First-principles data

O2 Ti1 (space group P42/mnm, tetragonal), rutile-type structure, in shear on (010) along [001], other stresses relaxed by r2SCAN (remark: past the first instability in r2SCAN) => true stress in shear at 3.5% strain 4.47 GPa, true stress in shear at 7% strain 8.82 GPa, true stress in shear at 10.5% strain 13.0 GPa, true stress in shear at 14% strain 16.9 GPa, true stress in shear at 17.5% strain 20.5 GPa, true stress in shear at 21% strain 23.6 GPa
Hf1 Si2 (space group Cmcm, orthorhombic), C49 structure, axes c < a < b, in shear on (010) along [100], other stresses relaxed by PBEsol => true stress in shear at 1.4% strain 1.65 GPa, true stress in shear at 3.5% strain 4.08 GPa, true stress in shear at 7% strain 7.86 GPa, true stress in shear at 10.5% strain 11.0 GPa, true stress in shear at 14% strain 13.6 GPa, true stress in shear at 17.5% strain 15.4 GPa
As1 B1 (space group F-43m, cubic), under a constant hydrostatic pressure of 8 GPa, in shear on (111) along [11-2], other stresses relaxed, stress and strain counted from the hydrostatic state by r2SCAN => true stress in shear at 42% strain 21.7 GPa, true stress in shear at 45.5% strain 21.8 GPa, true stress in shear at 49% strain 21.8 GPa, true stress in shear at 52.5% strain 21.7 GPa, true stress in shear at 56% strain 21.3 GPa
Al1 N1 (space group F-43m, cubic), in shear on (111) along [11-2], other stresses relaxed by RPBE => true stress in shear at 38.5% strain 12.1 GPa, true stress in shear at 40.2% strain 11.7 GPa, true stress in shear at 42% strain 10.9 GPa
NbC (space group Fm-3m), in shear on (110) along [1-10], other stresses relaxed by RPBE => true stress in shear at 1.4% strain 3.59 GPa, true stress in shear at 3.5% strain 8.83 GPa, true stress in shear at 7% strain 16.9 GPa
Cu6 Sn5 (space group C2/c, monoclinic), η′-phase structure, axes b < c < a, β = 98°, in shear on (110) along [1-10], other stresses relaxed by RPBE => true stress in shear at 1.4% strain 0.44 GPa, true stress in shear at 3.5% strain 1.11 GPa, true stress in shear at 7% strain 2.18 GPa, true stress in shear at 10.5% strain 3.12 GPa, true stress in shear at 14% strain 3.83 GPa, true stress in shear at 17.5% strain 4.13 GPa